Simulation summary

Calculations on an O atom (bonded to 2 In, 1 Ga and 1 Zn; 3.70 Å from the defect) at interstitial H (charge -1; as a hydroxyl; nearest metals Zn at 2.5 Å, In at 2.6 Å, Zn at 2.6 Å, Zn at 2.9 Å and Zn at 3.0 Å) in amorphous In-Ga-Zn-O (In:Ga:Zn = 1:1:2) with HSE06 on r2SCAN geometries (remark: such values missed their lab check; a learned potential made the glass; it may ionize in a larger cell; metals trap two of the electrons, and in HSE06 such forms are almost never as stable as charge +1; includes a lasting rearrangement of the glass; the sign means little, as η is near 1) yield a NQCC C_Q for ¹⁷O of 3.02 MHz.

Calculations on an O atom (bonded to 1 In and 2 Zn; 3.49 Å from the defect) at interstitial H (charge -1; as a hydroxyl; nearest metals Ga at 2.4 Å, In at 2.5 Å, In at 2.6 Å, In at 2.8 Å and Ga at 3.0 Å) in amorphous InGaZnO₄ with a low mass density of 4.75 g cm⁻³ with DFT-r2SCAN (remark: such values missed their lab check; a learned potential made the glass; it may ionize in a larger cell; metals trap two of the electrons, and in HSE06 such forms are almost never as stable as charge +1) yield a NQCC C_Q for ¹⁷O of 5.67 MHz and a quadrupole asymmetry parameter η of 0.31.

Calculations on an O atom (bonded to 3 In and 1 Ga; 3.86 Å from the defect) at an O vacancy (charge 0; the missing O was bonded to 2 In and 1 Ga; nearest metals In at 1.5 Å, In at 1.8 Å, Ga at 1.9 Å, Ga at 3.5 Å and In at 3.6 Å) in amorphous In-Ga mixed oxide with a molar In-to-Ga ratio of 2:1 with DFT-r2SCAN (remark: such values missed their lab check; a learned potential made the glass) yield a NQCC C_Q for ¹⁷O of 3.02 MHz and a quadrupole asymmetry parameter η of 0.65.

With DFT-r2SCAN, we obtain for an O atom (bonded to 1 Ga and 2 Zn at 1.83 to 1.94 Å) in amorphous In-Ga-Zn-O (In:Ga:Zn = 1:3:6) (undefected host, quenched structure no. 3) (remark: such values missed their lab check; a learned potential made the glass) a NQCC C_Q for ¹⁷O of 5.31 MHz and a quadrupole asymmetry parameter η of 0.18.

Calculations on an O atom (bonded to 4 In at 2.16 to 2.30 Å) in In₂O₃ in the amorphous phase (undefected host, quenched structure no. 1) with DFT-r2SCAN (remark: such values missed their lab check; a learned potential made the glass; the sign means little, as η is near 1) yield a NQCC C_Q for ¹⁷O of 1.42 MHz and a quadrupole asymmetry parameter η of 0.92.

With DFT-r2SCAN, we obtain for an O atom (bonded to 1 In, 2 Ga and 1 Zn; 3.02 Å from the defect) at interstitial H (charge +1; as a hydroxyl; nearest metals Zn at 2.4 Å, Zn at 2.5 Å, Zn at 2.7 Å, Ga at 3.1 Å and Ga at 3.1 Å) in amorphous In-Ga-Zn-O (In:Ga:Zn = 1:2:1) (remark: such values missed their lab check; a learned potential made the glass) a NQCC C_Q for ¹⁷O of -0.55 MHz and a quadrupole asymmetry parameter η of 0.56.

Calculations on an O atom (bonded to 3 Ga; 3.18 Å from the defect) at interstitial H (charge -1; as H on metal; nearest metals Ga at 1.6 Å, Ga at 2.5 Å, In at 2.7 Å, Ga at 2.9 Å and Ga at 3.4 Å) in amorphous In-Ga-Zn oxide (In:Ga:Zn = 1:4:1) with LAK on r2SCAN geometries (remark: such values missed their lab check; a learned potential made the glass; usually not the lowest form at this charge) yield a NQCC C_Q for ¹⁷O of 5.00 MHz.

Calculations on an O atom (bonded to 2 In and 1 Ga at 1.84 to 2.17 Å) in amorphous In-Ga-Zn-O (In:Ga:Zn = 4:2:3) (undefected host, quenched structure no. 6) with DFT-r2SCAN (remark: such values missed their lab check; a learned potential made the glass) yield a NQCC C_Q for ¹⁷O of -3.62 MHz and a quadrupole asymmetry parameter η of 0.61.

Calculations on an O atom (bonded to 2 In, 1 Ga and 1 Zn; 3.17 Å from the defect) at interstitial H (charge +1; as a hydroxyl; nearest metals In at 2.5 Å, In at 2.7 Å, Zn at 2.8 Å, In at 2.9 Å and In at 3.0 Å) in amorphous In-Ga-Zn-O (In:Ga:Zn = 5:1:3) with LAK on r2SCAN geometries (remark: such values missed their lab check; a learned potential made the glass) yield a NQCC C_Q for ¹⁷O of 2.93 MHz.

With DFT-r2SCAN, we obtain for an O atom (bonded to 1 In, 1 Ga and 1 Zn at 1.79 to 2.09 Å) in amorphous In-Ga-Zn-O (In:Ga:Zn = 1:1:4) (undefected host, quenched structure no. 4) (remark: such values missed their lab check; a learned potential made the glass) a NQCC C_Q for ¹⁷O of 4.28 MHz and a quadrupole asymmetry parameter η of 0.84.

With DFT-r2SCAN, we obtain for an O atom (bonded to 1 In and 3 Ga; to 3 Ga without the defect; 3.36 Å from the defect) at an O vacancy (charge 0; the missing O was bonded to 1 In and 3 Ga; nearest metals In at 1.8 Å, Ga at 1.9 Å, Ga at 2.3 Å, Ga at 2.3 Å and Ga at 3.2 Å) in amorphous In-Ga oxide (In:Ga = 1:2) (remark: such values missed their lab check; a learned potential made the glass) a NQCC C_Q for ¹⁷O of 2.32 MHz and a quadrupole asymmetry parameter η of 0.21.

Calculations on an O atom (bonded to 3 In and 1 Zn; 3.85 Å from the defect) at interstitial H (charge +1; as a hydroxyl; nearest metals In at 2.4 Å, In at 2.5 Å, In at 2.6 Å, In at 2.8 Å and In at 3.3 Å) in amorphous In-Zn mixed oxide with a molar In-to-Zn ratio of 5:1 with HSE06 on r2SCAN geometries (remark: such values missed their lab check; a learned potential made the glass) yield a NQCC C_Q for ¹⁷O of 2.47 MHz.

With LAK on r2SCAN geometries, we obtain for an O atom (bonded to 2 Ga and 2 Zn at 1.87 to 2.38 Å) in amorphous Ga-Zn mixed oxide with a molar Ga-to-Zn ratio of 1:2 (undefected host, quenched structure no. 2) (remark: such values missed their lab check; a learned potential made the glass) a NQCC C_Q for ¹⁷O of 3.58 MHz.

With DFT-r2SCAN, we obtain for an O atom (bonded to 1 In and 3 Zn; to 2 In and 2 Zn without the defect; 1.81 Å from the defect) at an O vacancy (charge +2; the missing O was bonded to 4 Zn; nearest metals Zn at 1.7 Å, Zn at 2.1 Å, Zn at 2.9 Å, Zn at 2.9 Å and Zn at 3.0 Å) in amorphous In-Zn mixed oxide with a molar In-to-Zn ratio of 1:5 (remark: such values missed their lab check; a learned potential made the glass) a NQCC C_Q for ¹⁷O of 3.90 MHz and a quadrupole asymmetry parameter η of 0.64.

Calculations on an O atom (bonded to 2 Ga and 2 Zn; 3.01 Å from the defect) at interstitial H (charge +1; as a hydroxyl; nearest metals In at 2.5 Å, Ga at 2.7 Å, In at 2.7 Å, In at 2.9 Å and Ga at 2.9 Å) in amorphous In-Ga-Zn oxide (In:Ga:Zn = 2:1:2) with HSE06 on r2SCAN geometries (remark: such values missed their lab check; a learned potential made the glass) yield a NQCC C_Q for ¹⁷O of 3.96 MHz.

With DFT-r2SCAN, we obtain for an O atom (bonded to 3 Ga at 1.85 to 2.04 Å) in amorphous In-Ga-Zn oxide (In:Ga:Zn = 2:2:1) (defect-free, quenched sample 6) (remark: such values missed their lab check; a learned potential made the glass; the sign means little, as η is near 1) a NQCC C_Q for ¹⁷O of 5.15 MHz and a quadrupole asymmetry parameter η of 0.90.

Calculations on an O atom (bonded to 4 Zn; 3.93 Å from the defect) at an O vacancy holding two H (charge +2; as one H on metal and a hydroxyl; the missing O was bonded to 2 Ga and 1 Zn; nearest metals Ga at 1.7 Å, Ga at 2.1 Å, Zn at 2.2 Å, Zn at 3.3 Å and Zn at 3.5 Å) in amorphous Ga-Zn mixed oxide with a molar Ga-to-Zn ratio of 1:1 with DFT-r2SCAN (remark: such values missed their lab check; a learned potential made the glass) yield a NQCC C_Q for ¹⁷O of 1.79 MHz and a quadrupole asymmetry parameter η of 0.84.

Calculations on an O atom (bonded to 3 In at 2.05 to 2.15 Å) in amorphous In-Ga-Zn-O (In:Ga:Zn = 3:1:2) (undefected host, quenched structure no. 5) with LAK on r2SCAN geometries (remark: such values missed their lab check; a learned potential made the glass) yield a NQCC C_Q for ¹⁷O of 5.13 MHz.

Calculations on an O atom (bonded to 3 In and 1 Ga at 1.87 to 2.34 Å) in amorphous In-Ga-Zn-O (In:Ga:Zn = 3:1:1) (undefected host, quenched structure no. 4) with DFT-r2SCAN (remark: such values missed their lab check; a learned potential made the glass) yield a NQCC C_Q for ¹⁷O of 2.61 MHz and a quadrupole asymmetry parameter η of 0.69.

Calculations on an O atom (bonded to 4 In; 3.00 Å from the defect) at interstitial H (charge -1; as H on metal; nearest metals In at 1.9 Å, In at 2.3 Å, In at 2.7 Å, In at 3.2 Å and Ga at 3.4 Å) in amorphous In-Ga mixed oxide with a molar In-to-Ga ratio of 1:1 with LAK on r2SCAN geometries (remark: such values missed their lab check; a learned potential made the glass; usually not the lowest form at this charge) yield a NQCC C_Q for ¹⁷O of 3.85 MHz.

With DFT-r2SCAN, we obtain for an O atom (bonded to 1 In and 3 Zn; 3.20 Å from the defect) at an O vacancy (charge 0; the missing O was bonded to 2 In and 2 Zn; nearest metals Zn at 1.6 Å, Zn at 1.8 Å, In at 1.9 Å, In at 2.8 Å and Zn at 2.9 Å) in amorphous In-Zn oxide (In:Zn = 1:3) (remark: such values missed their lab check; a learned potential made the glass) a NQCC C_Q for ¹⁷O of -1.98 MHz and a quadrupole asymmetry parameter η of 0.51.

With LAK on r2SCAN geometries, we obtain for an O atom (bonded to 3 In and 1 Zn; to 2 In and 1 Zn without the defect; 3.42 Å from the defect) at interstitial H (charge -1; as a hydroxyl; nearest metals In at 2.5 Å, In at 2.8 Å, In at 2.8 Å, In at 3.1 Å and In at 3.4 Å) in amorphous In-Zn oxide (In:Zn = 2:1) (remark: such values missed their lab check; a learned potential made the glass; metals trap two of the electrons, and in HSE06 such forms are almost never as stable as charge +1; includes a lasting rearrangement of the glass) a NQCC C_Q for ¹⁷O of 2.52 MHz.

With DFT-r2SCAN, we obtain for an O atom (bonded to 3 In and 1 Zn; 3.05 Å from the defect) at an O vacancy (charge +2; the missing O was bonded to 2 In and 1 Zn; nearest metals In at 2.0 Å, In at 2.1 Å, Zn at 2.8 Å, Zn at 3.3 Å and Zn at 3.5 Å) in amorphous In-Zn mixed oxide with a molar In-to-Zn ratio of 1:1 (remark: such values missed their lab check; a learned potential made the glass; the sign means little, as η is near 1) a NQCC C_Q for ¹⁷O of -2.28 MHz and a quadrupole asymmetry parameter η of 0.94.

Calculations on an O atom (bonded to 2 In and 1 Ga at 1.87 to 2.31 Å) in amorphous In-Ga-Zn-O (In:Ga:Zn = 10:1:1) (undefected host, quenched structure no. 4) with r2SCAN with semicore states (remark: such values missed their lab check; a learned potential made the glass) yield a NQCC C_Q for ¹⁷O of 4.98 MHz.